Simulation summary

Formula, Symmetry, Functional, Result
In3AsTe3, "Cm, #8", r2SCAN+rVV10, Vzz at the As nucleus 2.42 ×10²¹ V/m²; EFG asymmetry (As) 0.36; As quadrupolar coupling magnitude 18.2 MHz; highest nuclear quadrupole resonance frequency of arsenic 9.29 MHz
FrAuUSe3, "Cmcm, #63", r2SCAN+rVV10, Vzz at the Fr nucleus 16.6 ×10²¹ V/m²; EFG asymmetry (Fr) 0.45
La2Ni3Ga6, P-62m, r²SCAN, Vzz at the La nucleus -4.71 ×10²¹ V/m²; EFG asymmetry (La) 0.00; La quadrupolar coupling magnitude 23.4 MHz; highest nuclear quadrupole resonance frequency of lanthanum 5.02 MHz; Vzz at the Ni nucleus -1.48 ×10²¹ V/m²; EFG asymmetry (Ni) 0.07
La3ONTe2, Pnma, r2SCAN+rVV10, Vzz at the O nucleus -0.62 ×10²¹ V/m²; EFG asymmetry (O) 0.60; O quadrupolar coupling magnitude 0.381 MHz; highest nuclear quadrupole resonance frequency of oxygen 0.108 MHz; Vzz at the N nucleus -1.48 ×10²¹ V/m²; EFG asymmetry (N) 0.32
CsAgZrSe2S, "P21/m, #11", r2SCAN+rVV10, Vzz at the Zr nucleus -5.74 ×10²¹ V/m²; EFG asymmetry (Zr) 0.35; Zr quadrupolar coupling magnitude 24.4 MHz; highest nuclear quadrupole resonance frequency of zirconium 7.16 MHz; Vzz at the S nucleus 5.94 ×10²¹ V/m²; EFG asymmetry (S) 0.80
EuPd2Bi2, P4/nmm, r2SCAN+rVV10, Vzz at the Eu nucleus 1.53 ×10²¹ V/m²; EFG asymmetry (Eu) 0.10; Eu quadrupolar coupling magnitude 33.4 MHz; highest nuclear quadrupole resonance frequency of europium 10.0 MHz
Ba2Ag4GeSb3, "P-4m2, #115", r2SCAN+rVV10, Vzz at the Ba nucleus 2.96 ×10²¹ V/m²; EFG asymmetry (Ba) 0.28; Ba quadrupolar coupling magnitude 16.9 MHz; highest nuclear quadrupole resonance frequency of barium 8.56 MHz; Vzz at the Ge nucleus -18.5 ×10²¹ V/m²; EFG asymmetry (Ge) 0.00
Y6Sn2TeSe3, C2/m, r2SCAN+rVV10, Vzz at the Sn nucleus 0.25 ×10²¹ V/m²; EFG asymmetry (Sn) 0.20; Vzz at the Te nucleus 4.47 ×10²¹ V/m²; EFG asymmetry (Te) 0.79
Rb2KCuF6, I4/m, r²SCAN, Vzz at the Rb nucleus -0.63 ×10²¹ V/m²; EFG asymmetry (Rb) 0.00; Rb quadrupolar coupling magnitude 2.04 MHz; highest nuclear quadrupole resonance frequency of rubidium 1.02 MHz; Vzz at the K nucleus 0.066 ×10²¹ V/m²; EFG asymmetry (K) 0.11
CaAu4Al8Si, "P4mm, #99", r²SCAN, Vzz at the Ca nucleus 2.11 ×10²¹ V/m²; EFG asymmetry (Ca) 0.00; Ca quadrupolar coupling magnitude 2.08 MHz; highest nuclear quadrupole resonance frequency of calcium 0.446 MHz; Vzz at the Si nucleus -1.42 ×10²¹ V/m²; EFG asymmetry (Si) 0.00
Ba2ScP2, "Ibam, #72", r2SCAN+rVV10, Vzz at the Ba nucleus -8.19 ×10²¹ V/m²; EFG asymmetry (Ba) 0.01; Ba quadrupolar coupling magnitude 46.7 MHz; highest nuclear quadrupole resonance frequency of barium 23.4 MHz; Vzz at the Sc nucleus -3.44 ×10²¹ V/m²; EFG asymmetry (Sc) 0.36
Sr4LaY3Te8, "R-3m, #166", r2SCAN+rVV10, Vzz at the La nucleus 0.05 ×10²¹ V/m²; EFG asymmetry (La) 0.00; La quadrupolar coupling magnitude 0.261 MHz; highest nuclear quadrupole resonance frequency of lanthanum 0.056 MHz; Vzz at the Y nucleus -0.48 ×10²¹ V/m²; EFG asymmetry (Y) 0.69
TlI-type AgCl, Cmcm, r²SCAN, Vzz at the Ag nucleus 5.64 ×10²¹ V/m²; EFG asymmetry (Ag) 0.02; Vzz at the Cl nucleus -4.99 ×10²¹ V/m²; EFG asymmetry (Cl) 0.18; Cl quadrupolar coupling magnitude 9.86 MHz; highest nuclear quadrupole resonance frequency of chlorine 4.96 MHz
KLiVCl6, "C2, #5", r2SCAN+U+rVV10, Vzz at the K nucleus -1.02 ×10²¹ V/m²; EFG asymmetry (K) 0.03; K quadrupolar coupling magnitude 1.49 MHz; highest nuclear quadrupole resonance frequency of potassium 0.744 MHz; Vzz at the Li nucleus 0.015 ×10²¹ V/m²; EFG asymmetry (Li) 0.54
K2NiNp3O12, "P-1, #2", r2SCAN+U, Vzz at the K nucleus -0.69 ×10²¹ V/m²; EFG asymmetry (K) 0.44; K quadrupolar coupling magnitude 1.01 MHz; highest nuclear quadrupole resonance frequency of potassium 0.521 MHz; Vzz at the Ni nucleus -2.96 ×10²¹ V/m²; EFG asymmetry (Ni) 0.42
Y4SnBi3, Pm-3m, r2SCAN+rVV10, Vzz at the Sn nucleus 0.00 ×10²¹ V/m²; Vzz at the Bi nucleus -3.80 ×10²¹ V/m²; EFG asymmetry (Bi) 0.00; Bi quadrupolar coupling magnitude 38.7 MHz; highest nuclear quadrupole resonance frequency of bismuth 6.46 MHz